At the LAK on r²SCAN geometries level, a Ga atom (bonded to 5 O; to 4 O without the defect; 2.37 Å from the defect) at interstitial H (charge -1; as a hydroxyl; nearest metals Ga at 2.4 Å, In at 2.7 Å, Ga at 2.7 Å, In at 2.9 Å and Ga at 3.2 Å) in amorphous InGaZnO4 (cooled at 3 K/ps) (remark: such values missed their lab check; a learned potential made the glass; it may ionize in a larger cell; metals trap two of the electrons, and in HSE06 such forms are almost never as stable as charge +1) shows a ⁷¹Ga NMR quadrupolar coupling parameter C_Q of 20.7 MHz.
According to LAK on r²SCAN geometries, a Ga atom (bonded to 4 O; 2.64 Å from the defect) at interstitial H (charge -1; as H on metal; nearest metals Zn at 1.8 Å, In at 1.8 Å, Ga at 2.6 Å, Zn at 2.9 Å and Zn at 3.0 Å) in amorphous In-Ga-Zn oxide (In:Ga:Zn = 1:3:2) (remark: such values missed their lab check; a learned potential made the glass; usually not the lowest form at this charge) has a ⁷¹Ga NMR quadrupolar coupling parameter C_Q of -15.9 MHz.